Computed values

HSE06 gives a C antisite on the Si site complexed with a C self-interstitial in 4H-SiC (space group #186) (minimum-energy configuration at every charge state) (remark: the spin is unsure; not checked against measurements) a (+1/0) charge transition level above the VBM of 1.62 eV, a shift per unit pressure of the (+1/0) defect level measured from the valence band edge, ET − EV of 4 meV/GPa and a linear pressure coefficient of E_CBM − ε(+1/0) of -2 meV/GPa.